## AgAuPdSn(100) slab (#31), film thickness 9.4 Å
PBEsol results
average nearest-neighbor distance: 2.809 Å
geometric slab thickness excluding atomic radii: 7.247 Å
separation of the closest pair of atoms: 2.744 Å

## 2H-niobium disulfide (#194), 2D sheet, 2L
r2SCAN+D3(BJ) results
average nearest-neighbor distance: 2.473 Å
vertical distance between the top and bottom atoms: 9.223 Å
average interlayer spacing: 6.115 Å

## ScPt3, (111) film, about 9 Å thick, with La for the outermost Sc
PBE results
average nearest-neighbor distance: 2.807 Å
vertical distance between the top and bottom atoms: 8.287 Å
first-neighbor distance from a substitutional site to the film's host atoms: 2.918 Å

## CoAg(10-10) slab (#166), film thickness 4.6 Å
PBEsol results
average nearest-neighbor distance: 2.412 Å
geometric slab thickness excluding atomic radii: 3.192 Å
separation of the closest pair of atoms: 2.206 Å

## SrHfCO(11-20) slab (#160), film thickness 6.9 Å
PBE results
average nearest-neighbor distance: 2.198 Å
geometric slab thickness excluding atomic radii: 5.813 Å
separation of the closest pair of atoms: 2.070 Å

## BaCr2As2(101) slab (#139), film thickness 3.8 Å
PBEsol results
remark: not the ground state
average nearest-neighbor distance: 2.575 Å
geometric slab thickness excluding atomic radii: 2.516 Å
separation of the closest pair of atoms: 2.415 Å

## NaSbSSe(11-20) slab (#160), film thickness 4.1 Å
PBE results
average nearest-neighbor distance: 2.555 Å
geometric slab thickness excluding atomic radii: 1.865 Å
separation of the closest pair of atoms: 2.442 Å

## ScVSi4(110) slab (#22), film thickness 8.4 Å
PBE results
average nearest-neighbor distance: 2.505 Å
geometric slab thickness excluding atomic radii: 7.457 Å
separation of the closest pair of atoms: 2.454 Å

## Fe3Ni2(001) slab (#12), film thickness 11.0 Å
PBE results
average nearest-neighbor distance: 2.453 Å
geometric slab thickness excluding atomic radii: 9.700 Å
separation of the closest pair of atoms: 2.416 Å

## B2NP (R3m), (11-20) surface, 8.7 Å film
PBE results
average nearest-neighbor distance: 1.638 Å
geometric slab thickness excluding atomic radii: 8.136 Å
separation of the closest pair of atoms: 1.487 Å

## TaVC2 (P4/mmm), (110) surface, 4.4 Å film
PBE results
average nearest-neighbor distance: 2.072 Å
geometric slab thickness excluding atomic radii: 2.210 Å
separation of the closest pair of atoms: 2.032 Å

## Mn2IrAu (P4/mmm), (110) surface, 5.9 Å film
PBEsol results
remark: not the ground state
average nearest-neighbor distance: 2.632 Å
geometric slab thickness excluding atomic radii: 4.249 Å
separation of the closest pair of atoms: 2.549 Å